Calculated properties

compound  case  functional  remark  result
amorphous SiO2 with 4.1 OH per nm²  bis(acetylacetonato)dicarbonylruthenium adsorbed on a full inhibitor layer of (dimethylamino)trimethylsilane (bound by SiMe3(NMe2) + H* → SiC3H9* + C2H7N; 2.8 per nm²), 1.45 nm² cell  transition-state theory on rev-vdW-DF2//r2SCAN+rVV10  not checked against measurements; one patch of a glass that a learned potential made; the slab has a lower form; with estimated vibrations  Arrhenius E_des for intact molecular desorption at 250 °C 0.63 eV; lg(k_des/s⁻¹), molecular desorption, T = 150 °C 11.2; lg(k_des/s⁻¹), molecular desorption, T = 250 °C 12.6
amorphous Si3N4 with 4.3 NH2 and 4.3 NH per nm²  Mo(CO)6 adsorbed on a full inhibitor layer of acetic acid (bound by AcOH + NH2* → C2H3O2* + NH3; 4.3 per nm²), less one molecule per cell,, 1.16 nm² cell  transition-state theory on HSE06-D3(BJ)//r2SCAN+rVV10  not checked against measurements; one patch of a glass that a learned potential made; the slab has a lower form; with estimated vibrations  Arrhenius E_des for intact molecular desorption at 250 °C 0.54 eV; lg(k_des/s⁻¹), molecular desorption, T = 150 °C 10.0; lg(k_des/s⁻¹), molecular desorption, T = 250 °C 11.2; lg(k_des/s⁻¹), molecular desorption, T = 350 °C 12.1
clean molybdenum (110) surface  bis(ethylcyclopentadienyl)ruthenium adsorbed on a full inhibitor layer of acetic acid (bound by AcOH → C2H3O* + O* + ½ H2; 3.9 per nm²), supercell area of 1.54 nm²  transition-state theory on r2SCAN+rVV10  not checked against measurements; with estimated vibrations  Arrhenius E_des for intact molecular desorption at 250 °C 0.92 eV; log10 of the prefactor of molecular desorption in s⁻¹ at 250 °C 18.2; lg(k_des/s⁻¹), molecular desorption, T = 150 °C 7.3; lg(k_des/s⁻¹), molecular desorption, T = 250 °C 9.4; lg(k_des/s⁻¹), molecular desorption, T = 350 °C 10.8
clean TiN(100) surface  1,3-diisopropylimidazol-2-ylidene adsorbed, supercell area of 1.16 nm²  transition-state theory on optB88-vdW//r2SCAN+rVV10  not checked against measurements; crowded by its periodic images  Arrhenius E_des for intact molecular desorption at 250 °C 1.70 eV; lg(k_des/s⁻¹), molecular desorption, T = 150 °C -2.5; lg(k_des/s⁻¹), molecular desorption, T = 250 °C 1.4; lg(k_des/s⁻¹), molecular desorption, T = 350 °C 4.0; lg(k_des/s⁻¹), molecular desorption, T = 450 °C 5.9
clean ruthenium (0001) surface  (cyclopentadienyl)tris(dimethylamido)hafnium adsorbed on a full inhibitor layer of methanesulfonic acid (bound by MeSO3H → CH3SO3* + ½ H2; 5.7 per nm²), supercell area of 1.57 nm²  transition-state theory on optB88-vdW//r2SCAN+rVV10  not checked against measurements; with estimated vibrations  Arrhenius E_des for intact molecular desorption at 250 °C 0.80 eV; lg(k_des/s⁻¹), molecular desorption, T = 150 °C 9.5; lg(k_des/s⁻¹), molecular desorption, T = 250 °C 11.4; lg(k_des/s⁻¹), molecular desorption, T = 350 °C 12.6
amorphous Al2O3 with 7.2 OH per nm²  trimethylgallium adsorbed on a full inhibitor layer of aniline (bound by aniline + OH* → C6H6N* + H2O; 4.5 per nm²), less one molecule per cell,, 1.11 nm² cell  transition-state theory on rev-vdW-DF2//r2SCAN+rVV10  not checked against measurements; one patch of a glass that a learned potential made; the slab has a lower form; with estimated vibrations  Arrhenius E_des for intact molecular desorption at 250 °C 0.66 eV; lg(k_des/s⁻¹), molecular desorption, T = 150 °C 8.3; lg(k_des/s⁻¹), molecular desorption, T = 250 °C 9.8; lg(k_des/s⁻¹), molecular desorption, T = 350 °C 10.8
bare W(110)  benzotriazole adsorbed, 1.13 nm² cell  transition-state theory on rev-vdW-DF2//r2SCAN+rVV10  this method missed its lab check on desorption  Arrhenius E_des for intact molecular desorption at 250 °C 3.79 eV; lg(k_des/s⁻¹), molecular desorption, T = 150 °C -25.4; lg(k_des/s⁻¹), molecular desorption, T = 250 °C -16.8; lg(k_des/s⁻¹), molecular desorption, T = 350 °C -10.9; lg(k_des/s⁻¹), molecular desorption, T = 450 °C -6.7
non-crystalline HfO₂ with 6.7 surface OH groups per square nanometer  tetrakis(dimethylamido)hafnium adsorbed on a full inhibitor layer of (diethylamino)trimethylsilane (bound by SiMe3(NEt2) + H* → SiC3H9* + C4H11N; 2.5 per nm²), supercell area of 1.19 nm²  transition-state theory on HSE06-D3(BJ)//r2SCAN+rVV10  not checked against measurements; one patch of a glass that a learned potential made; with estimated vibrations  Arrhenius E_des for intact molecular desorption at 250 °C 0.89 eV; lg(k_des/s⁻¹), molecular desorption, T = 150 °C 8.4; lg(k_des/s⁻¹), molecular desorption, T = 250 °C 10.5; lg(k_des/s⁻¹), molecular desorption, T = 350 °C 11.8